{"compound": "melt-quenched amorphous InGaZnO4 (quench rate 270 K/ps)", "system": "Zn atom (bonded to 4 O; 3.67 Å from the defect) at an O vacancy holding one H (charge +1; as H on metal; the missing O was bonded to 2 In, 1 Ga and 1 Zn; nearest metals In at 2.0 Å, Zn at 2.2 Å, In at 2.8 Å, Ga at 3.3 Å and Ga at 3.5 Å)", "method": "r²SCAN", "remark": "such values missed their lab check; a learned potential made the glass; includes a lasting rearrangement of the glass", "nuclear quadrupole coupling constant C_Q of ⁶⁷Zn [MHz]": 17.8, "EFG asymmetry parameter η": 0.83}
{"compound": "uncovered (0001) face of ruthenium", "system": "C atom (in C5H5Co; bonded to H, 2 C and Co; one of 5 alike) of the adsorbed product of the step Co(C5H5)(CO)* → Co(C5H5)* + CO* (earlier: CoCp(CO)2 dissociates at its bond to CO), adsorption density 0.99 nm⁻²", "method": "RPBE ΔSCF on r2SCAN+rVV10 geometries", "remark": "its lab check passed, but had no case like this; not fully relaxed in its magnetic state; may be in another magnetic state; the product may have lower forms", "binding energy E_b of the carbon 1s level with respect to the Fermi energy after calibration to one experimental line [eV]": 284.08}